Calculated properties

TaCr2MnO8 (space group No. 65), (100)-oriented surface, d_slab = 9.5 Å by r²SCAN+rVV10 (remark: not the ground state) => work function Φ 5.91 eV
MnCo3Ga2 (space group Cmmm), neutral Ga-on-Mn antisite, 24-atom cell, from the pure elements by r2SCAN meta-GGA => ΔE_f -0.02 eV
AgPd4O8 (space group No. 12) by r2SCAN meta-GGA => unit cell dimension a 10.65 Å, unit-cell edge length b 6.128 Å, cell length c 5.813 Å
AuCo2Sc5 (space group No. 69), Ni on the Au site, 1/4 substitution by PET-OMat-S (machine-learned potential) => substitution energy E_sub 1.03 eV
Al4Ni5Sc (space group No. 123), (110)-oriented surface, d_slab = 4.1 Å by HSE06 hybrid DFT (remark: doubtful) => near-Fermi-level density of states (DOS, window half-width ≈ 0.2 eV) 0.395 states/eV per atom
Pb3SrO4 (space group Cmmm) by HSE06 hybrid DFT => compression modulus 96 GPa
AgAuAl2O4 (space group P-6m2) by mBEEF => computed energy gap 0.62 eV
W2Ta2S7Se (space group No. 8) by rVV10 => average volume per atom 19.6 Å^3/atom
Mo3Ti2 (space group No. 166), Cr on the Mo site (8-fold site), 1/21 substitution by HSE06 hybrid DFT => near-Fermi-level density of states (DOS, window half-width ≈ 0.4 eV) 0.810 states/eV per atom
InGaSe2 (space group P-6m2), Pb substituting for Ga (next to 1 In and 3 Se), 1 in 12 by GAM (remark: doubtful) => net spin magnetisation per cell 0.334 μ_B, maximum local spin moment 0.045 μ_B
Ga2InZnBa (space group No. 44) by DFT (PBEsol) => near-Fermi-level density of states (DOS, window half-width ≈ 0.2 eV) 0.363 states/eV per atom, shear modulus (VRH average) 30.85 GPa, E_VRH 77.11 GPa, ν_VRH 0.249, speed of sound (longitudinal, polycrystalline) 3.744 km/s, v_t (polycrystal) 2.163 km/s
GaBPSb (space group No. 156) by r2SCAN meta-GGA => computed maximum gap around the Fermi energy 0.851 eV, computed gap between the highest occupied and lowest unoccupied levels 0.851 eV
AgY2Ge2 (space group No. 127) by DFT (PBEsol) => near-Fermi-level density of states (DOS, window half-width ≈ 0.4 eV) 0.455 states/eV per atom
CoRuTi2Si2 (space group No. 31) by DFT (PBEsol) => near-Fermi-level density of states (DOS, window half-width ≈ 0.4 eV) 0.703 states/eV per atom
K2IrF6 (space group P-3m1), Cs substituting for K, 1 in 6 by r2SCAN meta-GGA => unit cell dimension a 5.854 Å, cell length c 4.692 Å, average of the 12 shortest interatomic distances from the doping site 3.013 Å, ΔV_atom/V_atom 5.479 %
delafossite CuScO2 (space group No. 166), Ca on the Sc site, 1/7 substitution by HSE06 hybrid DFT (remark: doubtful: it includes the strain energy of another functional's geometry) => substitution energy E_sub 3.47 eV
Ga4ZnMgO8 (space group No. 160), Cd on the Ga site (4-fold site), 1/16 substitution by DFT-LDA (remark: doubtful) => net spin magnetisation per cell 0.366 μ_B, maximum local spin moment 0.013 μ_B
Nb8Ta3 (space group No. 12) by PET-OMat-S (machine-learned potential) => lowest q = 0 optical phonon frequency ν_opt (minus sign if imaginary) 88.53 1/cm
LaAt3 (space group No. 63), ultrathin sheet, layer count 2 by rVV10 => E_vac − E_CBM 3.95 eV
Pt5Se7STe2 (space group P1), middle pair by PET-MAD-S 1.6 (machine-learned potential) (remark: doubtful: it includes the strain energy of another functional's geometry) => defect–defect interaction energy (negative if attractive) 0.043 eV
V14MoIr (space group P4/mmm), neutral Ir-on-V antisite (site 2 of 5), 32-atom cell by HSE06 hybrid DFT => near-Fermi-level density of states (DOS, window half-width ≈ 0.4 eV) 0.912 states/eV per atom
WTl2Cl4Br2 (space group No. 12), neutral Tl vacancy, supercell of 36 atoms by HSE06 hybrid DFT (remark: doubtful: the cells may be in different spin or electronic states, so their differences needn't come from the stated change) => near-Fermi-level density of states (DOS, window half-width ≈ 0.4 eV) 0.309 states/eV per atom
Ni2Zr3Si4 (space group No. 12), neutral Si vacancy (4-fold site), 27-atom host supercell, chemical potentials taken from the elemental phases by r2SCAN meta-GGA => ΔE_f 3.20 eV
CdS (space group No. 160), (11-20)-oriented surface, d_slab = 10.3 Å by DFT-LDA => E_vac − E_CBM 4.69 eV [experiment: CdS (P63mc): electron affinity 4.5 eV (n-type)]